Simulation summary

Calculations on the loss of one Br atom from adsorbed MoO₂Br₂ to the Mo(110) surface, leaving MoO₂Br* and Br*, at a C₂H₅ precoverage of 3.6 per nm² (supercell area of 1.12 nm²) with harmonic transition-state theory on optB88-vdW//rev-vdW-DF2 (remark: the same calculation in rev-vdW-DF2 missed its lab check on clean surfaces' barriers; the layer rearranges into a higher form than its reference, and a lower one may exist; the saddle has no imaginary mode on a rigid slab; may be too fast, as any rise to the separated fragments isn't counted) yield a log₁₀ of the forward rate constant kf (s⁻¹) at 200 °C of 8.5, a log₁₀ of the forward rate constant kf (s⁻¹) at 300 °C of 9.2 and a log₁₀ of the forward rate constant kf (s⁻¹) at 400 °C of 9.8.
With r²SCAN+rVV10, we obtain for the etch step *GaCl2 + *N + HF(g) + HF(g) → *GaCl2-F + *N-H + HF(g), where F is shared with Ga and Ga (HF splitting its H-F bond over GaCl2 and N, with a second HF as the proton's relay) on GaN(0001) with three Cl for every four top Ga atoms (1.05 nm² supercell) (remark: other bonds change too; the polar slab has an unscreened field; the product isn't quite the equation's) a zero-point vibrational energy correction to the overall reaction energy, separated reactants to separated products of 0.13 eV.